We ran r2SCAN+rVV10 on Sr2CuF6 [Cmce] and found that its mass density is 4.96 g/cm^3, its energy relative to the most stable decomposition products is 25 meV atom⁻¹ and its crystal binding energy relative to isolated atoms is 4.94 eV atom⁻¹. Experimentally, Sr2CuF6 (P-4b2) has a density of 4.29 g/cm³ (powder, direct density measurement).
We ran r2SCAN+U on CaY7Cr8Te8O48 [P-1] and found that its mass density is 5.38 g/cm^3, its energy relative to the most stable decomposition products is 6 meV atom⁻¹ and its DOS at EF is 0.21 per eV per atom.